Computed values

formula  space group  case  method  remark  result
rhombohedral LaAlO3  R-3c  Mg on Al's site, net spin 2 μB at charge +1 and 1 μB at charge 0  DD-r2SCAN  such values missed their lab check  accepting-mode phonon energy ħΩ for charge state +1, along the +1/0 configuration coordinate 28 meV; reorganization energy in charge state 0, from the optimized geometry of charge state +1 1.42 eV; S (q = 0, from the q = +1 geometry) 36; accepting-mode phonon energy ħΩ for charge state 0, along the +1/0 configuration coordinate 34 meV; 0 K emission peak width (FWHM) for capture of a CBM electron by the +1 charge state 0.63 eV
amorphous In-Zn oxide (In:Zn = 2:1)  -  O atom (bonded to 2 In and 1 Zn; 1.79 Å from the defect) at interstitial H (charge -1; as a hydroxyl; nearest metals Zn at 2.1 Å, Zn at 2.4 Å, In at 2.7 Å, In at 2.8 Å and In at 2.9 Å)  DFT-r2SCAN  such values missed their lab check; a learned potential made the glass; it may ionize in a larger cell; metals trap two of the electrons, and in HSE06 such forms are almost never as stable as charge +1  oxygen-17 quadrupolar coupling C_Q -2.86 MHz; electric field gradient asymmetry parameter 0.50
interstitial H near the interface of SiO2 on Si0.75Ge0.25(001) strained to Si  -  1.0 Å into the amorphous SiO2 from interface 2, bonded to 1 O at charge +1, bonded to 1 Si at charge -1, Fermi level at the VBM of Si0.75Ge0.25, against H2 molecules  HISS  one site in one model; not checked against measurements  ΔEf, charge state +1 0.58 eV; ΔEf, charge state -1 2.30 eV
ligand-transfer intermediate in the gas-phase reaction SnH2Cl2 + AlH3 → SnH3Cl + AlH2Cl  -  on the singlet surface, new bonds made with the old ones still present  ωB97X-D3(BJ)  -  Sn–Cl distance (bond broken in the reaction) 2.43 Å; Mayer bond order of the Sn–Cl bond broken in the reaction 0.66; Al–H distance (bond broken in the reaction) 1.65 Å; Mayer bond order of the Al–H bond broken in the reaction 0.64; d(Sn–H) for the bond formed by the reaction 2.18 Å; tin-hydrogen bond order from Mayer analysis for the bond that the reaction forms 0.28
polar orthorhombic (Pca21) HfO2 with Y on 6.25% of the cation sites and compensating vacancies on 1.56% of the O sites, with the dopants filling adjacent cation planes in turn, normal to the polar phase's b axis  -  stress-free, Hf30Y2O63 cell  DFT-HSE06  not checked against measurements  a-axis lattice parameter 5.260 Å; b-axis lattice constant 5.050 Å; c lattice parameter 5.088 Å
La/H co-substituted polar orthorhombic ZrO2, La at 3.12% of the cation sublattice and H at 1.56% of the anion sublattice  -  σ = 0, single SQS configuration, Zr31LaO63H  r2SCAN+rVV10  -  theoretical density 6.032 g/cm3; effective frequency of the polar phonons 306 cm-1
V2N  P-31m  Re migration by the interstitial mechanism  RPBE on r2SCAN geometries  not checked against measurements  Em in the (001) plane 1.68 eV; upper bound on the 3D migration barrier 2.39 eV; highest saddle-point energy along the Re diffusion path relative to bulk Re 7.53 eV
β-Si3N4(0001) functionalized with 6.0 NH2 and 6.0 NH per square nanometer  -  reaction N-Ta(NH2)(NMe2)3* + NH3 → N-Ta(NH2)2(NMe2)2* + HNMe2 (co-reactant's ligand exchange; following N-H* + Ta(NMe2)5 → N-Ta(NMe2)4* + HNMe2 and then N-Ta(NMe2)4* + NH3 → N-Ta(NH2)(NMe2)3* + HNMe2; the grafted Ta is bonded to one NH of the surface), slab area 1.50 nm² per cell  HSE06-D3(BJ)//r2SCAN+rVV10  -  energy of the slab's lowest unoccupied state relative to the vacuum level after reaction and removal of any gas-phase product -0.91 eV
α-quartz SiO2  P3221  Al on Si's site next to S on O's site, charge +3  DFT-r2SCAN  -  net Bader charge of one oxygen atom located 3.4 Å from the centre of the defect -1.60 e; Bader charge on a single O atom at 3.5 Å from the defect centre, the lower of 2 distinct values there -1.65 e; net Bader charge of one oxygen atom located 3.5 Å from the center of the defect, for the higher-valued of 2 kinds of site there -1.59 e; average partial charge from Bader analysis of 2 oxygen atoms 3.6 Å away from the defect center -1.60 e; net Bader charge of one oxygen atom located 3.8 Å from the centre of the defect -1.65 e; net Bader charge of one oxygen atom located 4.2 Å from the centre of the defect -1.60 e
amorphous GaZnO_x (Ga/Zn = 5/1)  -  O atom (bonded to 3 Ga; 3.12 Å from the defect) at an O vacancy holding one H (charge -1; as H on metal; the missing O was bonded to 2 Ga and 1 Zn; nearest metals Ga at 1.4 Å, Ga at 1.8 Å, Zn at 2.8 Å, Ga at 3.2 Å and Ga at 3.3 Å)  HSE06 on r2SCAN geometries  such values missed their lab check; a learned potential made the glass; metals trap two of the electrons  oxygen-17 quadrupolar coupling C_Q 6.56 MHz
amorphous GaZnO_x (Ga/Zn = 1/1)  -  O atom (of a hydroxyl; neighbours Ga at 1.88 Å (which has 5 O), Zn at 2.12 Å (4 O); H at 0.970 Å; 0.97 Å from the defect) at interstitial H (charge +1; as a hydroxyl; nearest metals Ga at 2.4 Å, Zn at 2.7 Å, Ga at 2.8 Å, Zn at 2.8 Å and Ga at 3.4 Å)  DFT-r2SCAN  not checked against measurements; a learned potential made the glass; without the cell's charged background, about 0.2 eV higher per unit of positive charge; with the core hole its sign may differ  O 1s BE shift (initial state only) vs. mean O BE of the defect-free film 1.02 eV; initial-state O 1s core-level shift (CLS) from the same atom's binding energy in the pristine structure 1.54 eV
Rh  Fm-3m  K substitutional  DFT-r2SCAN  -  K Bader charge 0.54 e; local magnetic moment on K 0 Bohr magnetons; Ω_rel 9.1 Å3; d_min(K-Rh) 2.77 Å
Os/Pd(100) (single adatom)  -  -  DFT-PBEsol  the same calculation in r2SCAN+rVV10 missed its lab check on metal adatoms; one such structure, met by chance  adsorption energy from the free atom, once it has entered or rearranged the surface -7.842 eV
BAs (F-43m) with Mg on 1.56% of the B sites (5.7×10²⁰ cm⁻³)  -  periodic array of neutral dopants, at the undoped r2SCAN lattice, no spin-orbit coupling  HSE06 on r2SCAN geometries  not checked against measurements  shift of the lowest VBM sublevel (doped − undoped) -0.518 eV; SW of the lowest VBM sublevel 22 %; doping shift ΔEv of the second-lowest-energy component of the split VB edge 0.217 eV; spectral weight of the second-lowest sublevel of the split valence band edge 76 %
Zr2Al2O7 glass  -  reaction Zr-O + NH3 → Zr-NH2 + H-O of one molecule with one Zr-O bond, for one 2.17 Å bond chosen for a low-energy transition state, attacked Zr bonded to 7 O, leaving O bonded to 1 Al and 2 Zr at 99° and 138° to that bond  PBE0-D3(BJ) on r2SCAN+rVV10 geometries  the same calculation in r2SCAN+rVV10 missed its lab check on reaction energies; a learned potential made the glass; other bonds change too; the search is unsure in glasses with a metal; the attacked bond doesn't fully break  ΔrE relative to the infinitely separated molecule and glass, negative if exoergic 0.52 eV
wurtzite AlN  -  substitutional Pd on the Al site, net spin moment: 1 μB for charge -2, 0 μB for charge -3  DFT-HSE06  such values missed their lab check  reorganization energy in charge state -2, from the optimized geometry of charge state -3 0.80 eV; S (q = -2, from the q = -3 geometry) 32; accepting-mode phonon energy ħΩ for charge state -2, along the -2/-3 configuration coordinate 20 meV; reorganization energy in charge state -3, from the optimized geometry of charge state -2 0.85 eV; S (q = -3, from the q = -2 geometry) 31; accepting-mode phonon energy ħΩ for charge state -3, along the -2/-3 configuration coordinate 22 meV
polar orthorhombic (Pca21) HfO2 with Lu on 6.25% of the cation sites and compensating vacancies on 1.56% of the O sites  -  (111) film at +2% biaxial strain, one quasi-random Hf30Lu2O63 cell, uniform polarization reversal with oxygen crossing the cation planes, through Pbcm  DFT (LDA)  not checked against measurements  transition-state energy for polarization switching, relative to the initial polar state 178.9 meV per formula unit; energy difference between the reversed and initial states at fixed dopant positions -3.9 meV per formula unit; spontaneous polarization Ps (half the switched charge along c) 69.4 μC/cm²
amorphous In-Ga oxide (In:Ga = 1:1)  -  O atom (bonded to 1 In and 2 Ga; 3.53 Å from the defect) at interstitial H (charge -1; as a hydroxyl; nearest metals Ga at 2.3 Å, Ga at 2.5 Å, In at 2.5 Å, In at 3.2 Å and In at 3.2 Å)  HSE06 on r2SCAN geometries  such values missed their lab check; a learned potential made the glass; metals trap two of the electrons, and in HSE06 such forms are almost never as stable as charge +1; includes a lasting rearrangement of the glass; the sign means little, as η is near 1  oxygen-17 quadrupolar coupling C_Q 5.97 MHz
non-crystalline In–Ga–Zn oxide with [In]:[Ga]:[Zn] = 1:4:1  -  Ga atom (bonded to 4 O; 3.21 Å from the defect) at an O vacancy holding two H (charge +2; as one H on metal and a hydroxyl; the missing O was bonded to 1 In, 1 Ga and 1 Zn; nearest metals Ga at 2.0 Å, In at 2.2 Å, Zn at 2.2 Å, Ga at 3.2 Å and Ga at 3.8 Å)  DFT-r2SCAN  such values missed their lab check; a learned potential made the glass  gallium-71 quadrupolar coupling C_Q 19.0 MHz; electric field gradient asymmetry parameter 0.22
bixbyite In2O3  Ia-3  pair made of substitutional Ga on the In site and substitutional Zn on the In site, charge 0, spin 1/2, on the In site with 6 O at a mean 2.18 Å and the In site with 6 O at a mean 2.19 Å, about C1 symmetry, nucleus: In with 6 O at 2.13 to 2.27 Å, 4.83 Å from the atom with the most spin  DFT-HSE06  a lower, rearranged state exists; the sign means little, as η is near 1  e²Qq/h of ¹¹⁵In 99.4 MHz; asymmetry parameter η 0.95
the gas-phase ligand exchange V(N(CH3)2)4 + AlH3 → VH(N(CH3)2)3 + AlH2(N(CH3)2)  -  -  r2SCAN-D4//ωB97X-D3(BJ)  not checked against measurements  enthalpy change from reactants to products at 298 K 2.0 kJ/mol
amorphous In-Ga-Zn oxide (In:Ga:Zn = 10:1:1)  -  O atom (bonded to 2 In and 1 Ga at 1.80 to 2.10 Å), defect-free, quenched sample 6  HSE06 on r2SCAN geometries  such values missed their lab check; a learned potential made the glass  oxygen-17 quadrupolar coupling C_Q 5.54 MHz
m-HfO2  -  pair made of substitutional Sn on the Hf site and a H interstitial, total magnetic moment 1 μB for q = 0 and 0 μB for q = -1, metastable configuration at q = 0  HISS  one charge is never the lowest (negative U); it has rearranged away from the named sites; one vibration describes it poorly; the host also self-traps holes; such barriers missed their lab check, and real ones can be far lower  Eb,p (classical, CC diagram, q = -1 before capture) 0.54 eV; Marcus activation energy for hole capture by the defect in charge state -1 0.22 eV
non-crystalline Al2O3 with OH, rearranged, then with added HF at an areal density of 7.2 nm⁻²  -  recoil ejection of AlF2 from the surface, collective outward-normal kick to AlF2, 1 Al-O and 2 Al-F surface bonds, Al 1.99 Å below the highest atom, 1.11 nm² cell, 0 K  RPBE on r2SCAN geometries  not checked against measurements; a learned potential made the glass  ΔE for removal of neutral AlF2 to infinity (all atoms frozen) 7.88 eV
aqueous cleavage of the Si-O bond of Si(CH3)2-O in the ring Si(CH3)2O(SiH2O) (a cluster model of a low-k organosilicate) by water (helped by H3PO4)  -  3 additional explicit water molecules, 1 M etchant, associative mechanism  ωB97M-V/SMD//B3LYP-D4  this method missed its lab check  ΔE‡_elec(gas) contribution to ΔG‡ (25 °C) 14.7 kJ/mol; continuum solvation term of the activation Gibbs energy ΔG‡ at 25 °C -31.3 kJ/mol; ZPE part of the Gibbs barrier (25 °C) 7.7 kJ/mol; thermal correction to ΔH‡ at 25 °C (ZPE not included) -1.4 kJ/mol; activation entropy term −TΔS‡ at 25 °C 57.1 kJ/mol
B3-type AlN with cation-site occupancies of 25% Be and 25% Zr  -  σ = 0, single SQS configuration, Al24Be12Zr12N48  r2SCAN+rVV10  not checked against measurements  energy relative to the rock salt phase -85.6 meV per formula unit
4H-SiC  P63mc  B on Si's site next to Cl on C's site, 4H polytype, charge -1, spin 1/2, on the hexagonal site of C and the quasi-cubic site of Si, about C1 symmetry, nucleus: C with 4 Si at 1.83 to 1.90 Å, 1.83 Å from the atom with the most spin  DD-PBE0 on HSE06 geometries  -  A_iso(¹³C) 21.7 MHz; b(¹³C) (where A∥ = a + 2b) 2.19 MHz; spin-up minus spin-down electron count in the atom's Voronoi cell 0.033 electrons
gaseous SiH2ClNH2  -  -  ωB97X-D3(BJ)  -  net dipole moment 2.00 D
(2×1) Si(100) with one chlorine atom chemisorbed on each atom of the surface dimers  -  etch step Cl2(g) → Cl (held as an anion, near the surface but with no covalent bond to it) + Cl (on the site's neighbour Si and the site's own Si), with the surface's Si-Si (the named bond) parted (the first reaction of Cl2 near the Si-Si back bond of (*Ge)(*Si)SiCl2; once the site has reacted with 1 Cl2; Ge in place of one of the site's Si neighbours), supercell cross-section 1.18 nm²  r2SCAN+rVV10  includes the strain of a crowded layer  change in the slab's outward dipole per simulation cell on going from the unreacted surface to the saddle point 0.01 e Å; Hirshfeld charge of the reacting Si in the TS 0.19 e; dipole change Δμ per cell along the outward surface normal (adsorbed-product state minus starting surface) -0.59 e Å
non-crystalline In–Ga–Zn oxide with [In]:[Ga]:[Zn] = 5:1:6  -  O atom (bonded to 2 In and 2 Zn; 3.83 Å from the defect) at interstitial H (charge -1; as a hydroxyl; nearest metals Zn at 2.4 Å, Zn at 2.4 Å, In at 2.6 Å, In at 2.7 Å and Ga at 3.1 Å)  DFT-r2SCAN  not checked against measurements; a learned potential made the glass; it may ionize in a larger cell; metals trap two of the electrons, and in HSE06 such forms are almost never as stable as charge +1; without the cell's charged background, about 0.2 eV higher per unit of positive charge; with the core hole its sign may differ  O 1s BE shift (initial state only) vs. mean O BE of the defect-free film -0.09 eV; initial-state O 1s core-level shift (CLS) from the same atom's binding energy in the pristine structure 0.09 eV
non-crystalline In–Ga–Zn oxide with [In]:[Ga]:[Zn] = 3:2:1  -  O atom (bonded to 1 In and 2 Ga; 3.78 Å from the defect) at an O vacancy (charge 0; the missing O was bonded to 1 In, 1 Ga and 1 Zn; nearest metals Zn at 1.6 Å, Ga at 1.6 Å, In at 2.2 Å, Ga at 3.2 Å and Ga at 3.7 Å)  DFT-r2SCAN  such values missed their lab check; a learned potential made the glass  oxygen-17 quadrupolar coupling C_Q 5.32 MHz; electric field gradient asymmetry parameter 0.38
hexagonal La2O3  P-3m1  Al on La's site next to Ge on La's site, charge 0, spin 1/2, about C1 symmetry, nucleus: Al with 4 O at 1.77 to 1.86 Å, part of the defect, 3.21 Å from the atom with the most spin  DFT-HSE06  this charge is never the stable one; the isotropic part lacks core polarization  isotropic hyperfine parameter a for ²⁷Al 7.93 MHz; ²⁷Al anisotropic hyperfine constant b (A∥ = a + 2b) 1.50 MHz